Computed values

* a 3-atom Co cluster on α-cristobalite SiO2(101) with 4.9 Cl per nm², unreacted with the surface: r2SCAN+rVV10 (remark: this method missed its lab check; may include a change of the surface itself; rests on an intact structure that is metastable against reacting with the surface; the flat form may be barely stable, or a saddle) energy of the heaped or upright form less the flat-lying form -0.24 eV
* Fe_6 cluster supported on a MoSe2 monolayer, non-reacted adsorption configuration: HSE06+D3(BJ)//r2SCAN+rVV10 (remark: the same calculation in r2SCAN+rVV10 missed its lab check; rests on an intact structure that is metastable against reacting with the surface; the flat form isn't level) energy of the heaped or upright form less the flat-lying form -0.48 eV
* Nb_2/1T-HfS2 (monolayer), non-reacted adsorption configuration: rev-vdW-DF2 (remark: the same calculation in r2SCAN+rVV10 missed its lab check) energy of the heaped or upright form less the flat-lying form 2.45 eV
* 4-atom tin cluster on oxygen-covered Mo(110) (1/2 monolayer, three-fold hollows, 2×1), non-reacted adsorption configuration: r2SCAN+rVV10 (remark: this method missed its lab check; a larger cell may hold a lower, longer shape) energy of the heaped or upright form less the flat-lying form 0.60 eV
* 4-atom tin cluster supported on β-Si3N4(10-10) bearing 4.5 NH2 and 4.5 NH per square nanometre, non-reacted adsorption configuration: DFT (PBEsol) (remark: the same calculation in r2SCAN+rVV10 missed its lab check; may include a change of the surface itself; the flat form isn't level) energy of the heaped or upright form less the flat-lying form -0.15 eV
* Mg_3/m-HfO2(-111) (clean surface), non-reacted adsorption configuration: DFT (PBEsol) (remark: the same calculation in r2SCAN+rVV10 missed its lab check) energy of the heaped or upright form less the flat-lying form 0.69 eV
* Mn_6 on O-terminated TiN(111), O filling every site of the next N layer, non-reacted adsorption configuration: r2SCAN+rVV10 (remark: this method missed its lab check; a larger cell may hold a lower, longer shape; an idealized termination) energy of the heaped or upright form less the flat-lying form 0.09 eV
* a 4-atom Bi cluster on bare RuO2(110), unreacted with the surface: DFT (PBEsol) (remark: the same calculation in r2SCAN+rVV10 missed its lab check; the slab's magnetism may be an artefact) energy of the heaped or upright form less the flat-lying form 0.52 eV